First-principles data

With r2SCAN+rVV10, we obtain for Rb2Pt(OH)6 (space group P-3, No. 147) an electron effective mass mn* (density of states) of 9.7 m₀, an effective density of states for electrons at T = 300 K of 7.6e+20 per cm³, an energy separation to the next conduction band of 0.00 eV, a valence-band hole effective mass of 5.1 m₀, a hole DOS effective mass of 11 m₀ and a valence-band effective DOS at 300 K of 9.3e+20 per cm³.

With DFT (r2SCAN), we obtain for As2Te2O9 (space group Cc, No. 9) an electron effective mass mn* (density of states) of 0.98 m₀, an effective density of states for electrons at T = 300 K of 2.4e+19 per cm³, an energy separation to the next conduction band of 0.17 eV, a valence-band hole effective mass of 3.7 m₀, a hole DOS effective mass of 3.3 m₀ and a valence-band effective DOS at 300 K of 1.5e+20 per cm³.

Calculations on Cs4Ag2SbP (space group Amm2, No. 38) with r2SCAN+rVV10 yield an electron effective mass mn* (density of states) of 0.71 m₀, an effective density of states for electrons at T = 300 K of 1.5e+19 per cm³, an energy separation to the next conduction band of 0.38 eV, a valence-band hole effective mass of 1.8 m₀, a hole DOS effective mass of 1.7 m₀ and a valence-band effective DOS at 300 K of 5.6e+19 per cm³.

Calculations on KLiS (space group P4/nmm, No. 129) with DFT (r2SCAN) yield an electron effective mass mn* (density of states) of 0.38 m₀, an effective density of states for electrons at T = 300 K of 5.8e+18 per cm³, an energy separation to the next conduction band of 0.72 eV, a valence-band hole effective mass of 1.6 m₀, a hole DOS effective mass of 4.2 m₀ and a valence-band effective DOS at 300 K of 2.2e+20 per cm³.

With DFT (r2SCAN), we obtain for BaCaCr2O8 (space group P-3m1, No. 164) an electron effective mass mn* (density of states) of 8.5 m₀, an effective density of states for electrons at T = 300 K of 6.2e+20 per cm³, an energy separation to the next conduction band of 0.00 eV, a valence-band hole effective mass of 2.6 m₀, a hole DOS effective mass of 4.4 m₀ and a valence-band effective DOS at 300 K of 2.3e+20 per cm³.

With r2SCAN+rVV10, we obtain for Cu2Ge3Te4 (space group C2/m) an electron effective mass mn* (density of states) of 0.55 m₀, an effective density of states for electrons at T = 300 K of 1e+19 per cm³, an energy separation to the next conduction band of 0.46 eV, a valence-band hole effective mass of 0.21 m₀, a hole DOS effective mass of 0.44 m₀ and a valence-band effective DOS at 300 K of 7.4e+18 per cm³.

Calculations on Li4Tb3BiSe8 (space group R-3m, No. 166) with DFT (r2SCAN) yield an electron effective mass mn* (density of states) of 0.96 m₀, an effective density of states for electrons at T = 300 K of 2.4e+19 per cm³, an energy separation to the next conduction band of 0.00 eV, a valence-band hole effective mass of 0.71 m₀, a hole DOS effective mass of 2.2 m₀ and a valence-band effective DOS at 300 K of 8.3e+19 per cm³.

Calculations on NaZnCrO4 (space group I-4, No. 82) with r2SCAN+U yield an electron effective mass mn* (density of states) of 2.8 m₀, an effective density of states for electrons at T = 300 K of 1.2e+20 per cm³, an E(next same-spin CB) − E(lowest CB) of 1.66 eV, an energy of the opposite-spin conduction band minimum above the CBM of 0.88 eV, a valence-band hole effective mass of 3.5 m₀ and a hole DOS effective mass of 6.4 m₀.

Calculations on Cs2TiO3 (space group Cmcm, No. 63) with DFT (r2SCAN) yield an electron effective mass mn* (density of states) of 2.0 m₀, an effective density of states for electrons at T = 300 K of 7.1e+19 per cm³, an energy separation to the next conduction band of 0.29 eV, a valence-band hole effective mass of 9.3 m₀, a hole DOS effective mass of 6.7 m₀ and a valence-band effective DOS at 300 K of 4.4e+20 per cm³.

With DFT (r2SCAN), we obtain for RbKZnF4 (space group I4mm, No. 107) an electron effective mass mn* (density of states) of 0.51 m₀, an effective density of states for electrons at T = 300 K of 9.1e+18 per cm³, an energy separation to the next conduction band of 2.81 eV, a valence-band hole effective mass of 1.5 m₀, a hole DOS effective mass of 3.3 m₀ and a valence-band effective DOS at 300 K of 1.5e+20 per cm³.

With r2SCAN+U+rVV10, we obtain for RbFeCl4 (space group Pnma) an electron effective mass mn* (density of states) of 27 m₀, an effective density of states for electrons at T = 300 K of 3.5e+21 per cm³, an E(next same-spin CB) − E(lowest CB) of 0.00 eV, a valence-band hole effective mass of 2.2 m₀, a hole DOS effective mass of 4.7 m₀ and a valence-band effective DOS at 300 K of 2.5e+20 per cm³.

With DFT (r2SCAN), we obtain for Sr2LaBiO6 (space group R-3, No. 148) an electron effective mass mn* (density of states) of 1.5 m₀, an effective density of states for electrons at T = 300 K of 4.6e+19 per cm³, an energy separation to the next conduction band of 3.11 eV, a valence-band hole effective mass of 3.2 m₀, a hole DOS effective mass of 6.7 m₀ and a valence-band effective DOS at 300 K of 4.4e+20 per cm³.

With r2SCAN+rVV10, we obtain for Cs3DyEr2Te6 (space group C2/m, No. 12) an electron effective mass mn* (density of states) of 1.2 m₀, an effective density of states for electrons at T = 300 K of 3.1e+19 per cm³, an energy separation to the next conduction band of 0.29 eV, a valence-band hole effective mass of 0.52 m₀, a hole DOS effective mass of 1.1 m₀ and a valence-band effective DOS at 300 K of 2.8e+19 per cm³.

With r2SCAN+rVV10, we obtain for C10H9NO (space group P21, No. 4) an electron effective mass mn* (density of states) of 8.2 m₀, an effective density of states for electrons at T = 300 K of 5.9e+20 per cm³, an energy separation to the next conduction band of 0.00 eV, a valence-band hole effective mass of 9.6 m₀, a hole DOS effective mass of 7.6 m₀ and a valence-band effective DOS at 300 K of 5.2e+20 per cm³.

Calculations on BOS (space group P1) with r2SCAN+rVV10 yield an electron effective mass mn* (density of states) of 3.8 m₀, an effective density of states for electrons at T = 300 K of 1.8e+20 per cm³, an energy separation to the next conduction band of 2.63 eV, a valence-band hole effective mass of 0.91 m₀, a hole DOS effective mass of 0.97 m₀ and a valence-band effective DOS at 300 K of 2.4e+19 per cm³.

With DFT (r2SCAN), we obtain for KMgCl3·6H2O (space group C2/c, No. 15) an electron effective mass mn* (density of states) of 0.48 m₀, an effective density of states for electrons at T = 300 K of 8.3e+18 per cm³, an energy separation to the next conduction band of 0.83 eV, a valence-band hole effective mass of 34 m₀, a hole DOS effective mass of 27 m₀ and a valence-band effective DOS at 300 K of 3.5e+21 per cm³.

Calculations on MnTiO4 (space group Cccm, No. 66) with r2SCAN+U yield an electron effective mass mn* (density of states) of 5.9 m₀, an effective density of states for electrons at T = 300 K of 3.6e+20 per cm³, an E(next same-spin CB) − E(lowest CB) of 0.00 eV, a valence-band hole effective mass of 2.2 m₀, a hole DOS effective mass of 2.8 m₀ and a valence-band effective DOS at 300 K of 1.2e+20 per cm³.

With r2SCAN+U, we obtain for cubic MnZrF6 (space group Fm-3m) an electron effective mass mn* (density of states) of 14 m₀, an effective density of states for electrons at T = 300 K of 1.3e+21 per cm³, an E(next same-spin CB) − E(lowest CB) of 0.00 eV, a valence-band hole effective mass of 33 m₀, a hole DOS effective mass of 25 m₀ and a valence-band effective DOS at 300 K of 3.1e+21 per cm³.

Calculations on C14H14O5 (space group P-1, No. 2) with r2SCAN+rVV10 yield an electron effective mass mn* (density of states) of 6.0 m₀, an effective density of states for electrons at T = 300 K of 3.6e+20 per cm³, an energy separation to the next conduction band of 0.32 eV, a valence-band hole effective mass of 5.6 m₀, a hole DOS effective mass of 7.6 m₀ and a valence-band effective DOS at 300 K of 5.2e+20 per cm³.

With DFT (r2SCAN), we obtain for Bi3O5 (space group P-1, No. 2) an electron effective mass mn* (density of states) of 3.4 m₀, an effective density of states for electrons at T = 300 K of 1.6e+20 per cm³, an energy separation to the next conduction band of 0.50 eV, a valence-band hole effective mass of 2.4 m₀, a hole DOS effective mass of 3.9 m₀ and a valence-band effective DOS at 300 K of 1.9e+20 per cm³.

With r2SCAN+rVV10, we obtain for InS (space group R3m, No. 160) an electron effective mass mn* (density of states) of 0.18 m₀, an effective density of states for electrons at T = 300 K of 1.9e+18 per cm³, an energy separation to the next conduction band of 1.72 eV, a valence-band hole effective mass of 0.42 m₀, a hole DOS effective mass of 0.87 m₀ and a valence-band effective DOS at 300 K of 2e+19 per cm³.

Calculations on LiTaTe3O12 (space group P1) with DFT (r2SCAN) yield an electron effective mass mn* (density of states) of 0.77 m₀, an effective density of states for electrons at T = 300 K of 1.7e+19 per cm³, an energy separation to the next conduction band of 1.45 eV, a valence-band hole effective mass of 5.5 m₀, a hole DOS effective mass of 9.9 m₀ and a valence-band effective DOS at 300 K of 7.8e+20 per cm³.

Calculations on InAlSe2 (space group Cm, No. 8) with r2SCAN+rVV10 yield an electron effective mass mn* (density of states) of 2.1 m₀, an effective density of states for electrons at T = 300 K of 7.7e+19 per cm³, an energy separation to the next conduction band of 0.49 eV, a valence-band hole effective mass of 0.59 m₀, a hole DOS effective mass of 0.66 m₀ and a valence-band effective DOS at 300 K of 1.3e+19 per cm³.

Calculations on eringaite (Ca3Sc2Si3O12) with DFT (r2SCAN) yield an electron effective mass mn* (density of states) of 0.91 m₀, an effective density of states for electrons at T = 300 K of 2.2e+19 per cm³, an energy separation to the next conduction band of 0.67 eV, a valence-band hole effective mass of 3.7 m₀, a hole DOS effective mass of 3.0 m₀ and a valence-band effective DOS at 300 K of 1.3e+20 per cm³.